| Crystal | Symmetry | Case | Theory | Remark | Result |
|---|---|---|---|---|---|
| orthorhombic Pca2_1 ZrO$_2$ with Gd and Ge on 12.5% and 6.25% of the cation sites and compensating V_O on 3.12% of the O sites | - | fully relaxed, single Zr$_{26}$Gd$_4$Ge$_2$O$_{62}$ SQS | r2SCAN | not checked against measurements; the polar phase is strongly distorted | ε$_∞$ (mean) 4.81 |
| NiAs-type CuSn | P6$_3$/mmc, No. 194 | at the r2SCAN equilibrium geometry | HSE06 + Boltzmann transport with a constant relaxation time | the same calculation in r2SCAN missed its lab check on Hall coefficients for a constant mean free path | ordinary low-field Hall coefficient R$_H$ for B ∥ a at 295 K (negative for electrons) -0.331 ×10⁻¹⁰ m³/C; weak-field ordinary Hall constant at 295 K for a c-axis field (positive if hole-like) -0.667 ×10⁻¹⁰ m³/C; ordinary Hall coefficient R$_0$ in the weak-field limit at 295 K, averaged over directions (negative for electron-like carriers) -0.443 ×10⁻¹⁰ m³/C |
| excess Al atom in non-crystalline ZnSnO$_3$ | - | E$_F$ = E$_g$/2 above the VBM | r2SCAN+rVV10 on r2SCAN geometries | not checked against measurements; a learned potential made the glass | q of the most stable charge state 3 e |
| GaEt3 adsorbed on bare α-quartz SiO2(0001), closed by siloxane bridges | - | not dissociated, surface concentration 0.70E14 cm-2 | RPBE-D3//r2SCAN+rVV10 | not checked against measurements | ΔE$_{ads}$ (negative means binding) -0.64 eV |
| electron-attachment-induced cleavage of vapor-phase WF$_2$Cl into neutral WF$_2$ and the atomic chlorine anion | - | - | CCSD(T)//ωB97X-D3(BJ) | not checked against measurements; a ground state's spin is unsure | E$_{th}$ (thermochemical, 0 K) 0.36 eV |
| bare AlN(10$\bar{1}$0) surface | - | etch step *AlCl2 + Cl2(g) → *AlCl2-Cl + Cl (on 1 Al and 1 N) (Cl2 splitting its Cl-Cl bond; once the site has reacted with 2 Cl2), lateral cell area of 0.93 nm² | rev-vdW-DF2//r2SCAN+rVV10 | not checked against measurements; other bonds change too; the product is barely a minimum; the product isn't quite the equation's | reaction energy referenced to the separated reactants -2.95 eV |
| pseudomorphic Al0.25Ga0.75N on GaN(0001) | - | N atom (bonded to 1 Al at 1.90 Å and 3 Ga at 1.95 Å; 0.9 Å into the GaN from the interface at the N face (000-1) of GaN) in a stack | HSE06 ΔSCF | atoms' shifts narrowly missed their lab check; one small model of the interface; the alloy is an ordered stand-in | N 1s chemical shift from the average binding energy in the bulk-like region of the GaN -0.12 eV |
| F_i defect in amorphous In-Ga-Zn oxide, cation ratio In:Ga:Zn = 1:1:4 | - | fluoride site at q = -1, bond lengths F–Zn 1.92 Å and F–In 2.11 Å, E$_F$ at the CBM, referenced to ½F$_2$ | HISS | a learned potential made the glass; not checked against measurements; one site in one model | defect formation energy E^f[X^q] for q = -1 -3.61 eV |
| clean Si(001)-(2×1) | - | reaction SiH3Cl(g) → SiH2Cl* + H* (dissociative adsorption) at the two atoms of one dimer (bare Si and bare Si), 2.36 nm² slab cell | r2SCAN+rVV10 | this method missed its lab check on barriers | activation barrier relative to the adsorbed state 0.09 eV; ΔE$_{TS}$ with reactants at infinite separation as reference -0.39 eV; reverse barrier 1.96 eV |
| bare RuAl(110) surface | - | surface Ru atom (bonded to 6 Al and 4 Ru, and to Si of the adsorbate; 0.1 Å above the adsorbate-free surface's top heavy atom; one of 2 alike) beside intact adsorbed SiF2, θ = 1.00 nm⁻² | RPBE ΔSCF on r2SCAN+rVV10 geometries | its lab check passed, but had no case like this | Ru 3d5/2 core-level shift with respect to the substrate line 0.05 eV |
| gaseous TaCl3Br2 | - | name: dibromotrichlorotantalum | binary-encounter-Bethe (BEB) theory on Hartree-Fock orbitals with an ωB97M-V threshold | not checked against measurements; Hartree-Fock's electronic state may differ from DFT's | total electron-impact ionization cross section at 100 eV 18.9 Å²; total electron-impact ionization cross section at 200 eV 14.6 Å²; total electron-impact ionization cross section at 500 eV 8.38 Å²; total electron-impact ionization cross section at 1000 eV 5.03 Å² |
| surface species Al(C$_2$H$_5$)$_2$(pentane-2,4-dionato) on aluminum/scandium-terminated Al$_3$Sc(111) | - | acac: acetylacetonate | rev-vdW-DF2 | - | ΔE$_{ZPE}$,ads -0.05 eV; net Bader charge of the adsorbate -1.73 e; adsorption-induced work function shift Δφ for a surface area of 2.03 nm² per adsorbate -0.51 eV; highest-frequency harmonic mode of the adsorbate 3066 1/cm |
| P42/nmc tetragonal Hf$_{0.5}$Zr$_{0.5}$O$_2$, Y on 12.5% of cation sites, compensating O vacancies on 3.12% of O sites | - | fully relaxed, single Hf$_{14}$Zr$_{14}$Y$_4$O$_{62}$ SQS | PBEsol | the same calculation in r2SCAN+rVV10 missed its lab check; the tetragonal cell is distorted, and is tetragonal only on average | average low-frequency dielectric constant at constant strain 35.4; lowest eigenvalue of the clamped static dielectric tensor 26.3; median principal value of the static relative permittivity tensor, constant strain 36.5; greatest principal value of the static relative permittivity tensor at zero strain change 43.3 |
| a-InGaZnO (In:Ga:Zn = 2:1:2) | - | O atom (bonded to 2 In, 1 Ga and 1 Zn at 1.99 to 2.29 Å), quenched, defect-free, sample ID 1 | r2SCAN with semicore states | such values missed their lab check; a learned potential made the glass | oxygen-17 quadrupolar coupling C_Q 1.66 MHz |
| amorphous InGaZnO4 | - | In atom (bonded to 6 O; to 5 O without the defect; 3.97 Å from the defect) at interstitial H (charge +1; as a hydroxyl; nearest metals In at 2.3 Å, Ga at 2.4 Å, In at 2.5 Å, Ga at 2.6 Å and Ga at 2.9 Å) | r2SCAN | not checked against measurements; a learned potential made the glass; without the cell's charged background, about 0.2 eV higher per unit of positive charge; with the core hole its sign may differ | initial-state ΔBE(In 1s) vs. the In mean in the defect-free film -0.06 eV; change in the atom's initial-state In 1s binding energy on introducing the defect 0.03 eV |
| wurtzite ZnO, 180° DW, (21$\bar{3}$0) wall plane, V_Zn at the wall | - | IDB* inversion domain boundary, kinks every 2½ unit cells, wall step by motion of these kinks, defect charge -2, 1 defect per 89 Å² of wall | HSE06 on r2SCAN+rVV10 geometries | not checked against measurements | DW migration barrier, defect-free, same wall area 0.486 eV |
| monoclinic ZrO$_2$, space group P21/c, doped with lead (6.25% of cation sites) and containing 3.12% compensating oxygen vacancies | - | fully relaxed, single Zr$_{30}$Pb$_2$O$_{62}$ SQS | HSE06 on r2SCAN+rVV10 geometries | not checked against measurements | relative energy with respect to the ferroelectric Pca2_1 phase -27.7 meV per formula unit |
| SiMe3Cl adsorbed on bare W(110) | - | coverage 0.88 per nm², reacted: split into SiC3H9 (on W) and Cl (on W), 1 Si-Cl bond opened | rev-vdW-DF2 | the same calculation in r2SCAN+rVV10 missed its lab check; other products may be lower | adsorption energy with surface reaction, referenced to the gas-phase molecule (exothermic negative) -2.22 eV |
| bare (0001) surface of α-Al$_2$O$_3$ | - | Si atom (in SiH3; bonded to 3 H, and to O of the surface) of reacted SiH4 (split into SiH3 (on Al and O) and H (on Al)), θ = 0.73 nm⁻² | PBEsol ΔSCF on r2SCAN+rVV10 geometries | its lab check passed, but had no case like this; other products may be lower | binding energy E$_b$ of the silicon 2p3/2 level with respect to the vacuum level of the surface without adsorbates (calibrated to one measured line) 106.96 eV |
| MgRu$_2$Sc$_3$ | P4/mmm, No. 123 | at the r2SCAN equilibrium geometry | LAK | - | ρ₀λ product along a (constant mean free path approximation) 12.8 ×10⁻¹⁶ Ω m²; (ρ₀λ)_c, constant mean free path 12.5 ×10⁻¹⁶ Ω m²; ρλ (constant λ, from direction-averaged σ) 12.7 ×10⁻¹⁶ Ω m² |
| Ga vacancy near the interface of Al2O3 on GaN(0001) | - | 1.6 Å into the GaN from interface 2 (N-face (000$\bar{1}$) GaN against Al$_2$O$_3$), site bonded to 4 N | HSE06 | one site in one model; the defect moves or rebonds away from this site; this method missed its lab check | ε(+3/+2) − E$_{VBM}$, GaN 1.04 eV; (+3/+2) charge transition level below the CBM of GaN 2.17 eV; (+3/+2) charge transition level above the VBM of amorphous Al$_2$O$_3$ 2.50 eV; E$_{CBM}$(a-Al$_2$O$_3$) − ε(+3/+2) 2.94 eV; ε(+2/-1) − E$_{VBM}$, GaN 1.47 eV; (+2/-1) charge transition level below the CBM of GaN 1.74 eV |
| a-InGaZnO (In:Ga:Zn = 4:1:1) | - | In atom (with a share of the trapped electrons; neighbours O at 2.17, 2.24, 2.39 and 2.42 Å; nearest metal In at 3.04 Å; 3.83 Å from the defect) at interstitial H (charge -1; as a hydroxyl; nearest metals Ga at 2.4 Å, In at 2.6 Å, In at 2.7 Å, In at 2.8 Å and In at 3.2 Å) | HSE06 ΔSCF on r2SCAN geometries | not checked against measurements; a learned potential made the glass; metals trap two of the electrons, and in HSE06 such forms are almost never as stable as charge +1; includes a lasting rearrangement of the glass; without the cell's charged background, about 0.2 eV higher per unit of positive charge | In 3d chemical shift in binding energy, referenced to the average of all In sites in the defect-free film -0.26 eV |
| SiO$_2$/4H-SiC (polar faces) | - | C vacancy with 3 N in place of 3 Si beside it (charge +2; spin moment 1 μB; 3.7 Å into the 4H-SiC from the interface at the Si face (0001) of 4H-SiC; nearest its centre are C at 1.7 Å, Si at 2.1 Å and N at 2.4 Å) in a stack | PBEsol on HSE06 geometries | atoms' shifts narrowly missed their lab check; one small model of the interface; includes a wider rearrangement of the stack; atoms move off their sites | defect-induced initial-state C 1s core-level shift for one atom 1.7 Å from the defect center 3.27 eV; defect-induced initial-state Si 2p core-level shift for one atom 2.1 Å from the defect center 1.05 eV; defect-induced initial-state C 1s binding-energy shift for one atom 2.5 Å from the defect center (lower-valued of 2 site types at that distance) 1.70 eV; defect-induced initial-state C 1s binding-energy shift for one atom 2.5 Å from the defect center (higher-valued of 2 site types at that distance) 3.31 eV; defect-induced initial-state C 1s core-level shift for one atom 2.9 Å from the defect center 2.07 eV; defect-induced initial-state C 1s core-level shift for one atom 3.0 Å from the defect center 1.98 eV |
| subsurface Si interstitial in Mo(111) | - | 1.9 × 10¹⁴ Si atoms/cm², most stable position in the 2.15–4.3 Å depth range | r2SCAN+rVV10 on rescaled rev-vdW-DF2 geometries | the same calculation in rev-vdW-DF2 missed its lab check on pure metals | absorption energy (Si taken from solid Si, negative if exothermic) 4.94 eV; energy with respect to surface-adsorbed Si 6.76 eV |